At the r²SCAN+rVV10 and r²SCAN level, C2H2O4Pb (space group P212121) shows a single-crystal elastic constant C44 of 14.5 GPa, a single-crystal elastic constant C55 of 14.7 GPa and a single-crystal elastic constant C66 of 17.8 GPa.